DFT results

HfTa$_{2}$Zr$_{3}$N$_{6}$ (P$\bar{6}$m2, #187) by HSE06 hybrid DFT -> computed VBM–CBM gap 0.00 eV
CsTlO$_{2}$ (R$\bar{3}$m, #166), -0.75% biaxial strain in the (0001) plane by M05 -> computed VBM–CBM gap 3.40 eV
Sr2Ca2Sb2S (I4/mmm), on the lattice of Sr2Ca2Bi2S by HSE06 hybrid DFT -> computed VBM–CBM gap 1.46 eV
LiZrPtGa (F$\bar{4}$3m, #216) by DD-r²SCANH -> computed VBM–CBM gap 1.83 eV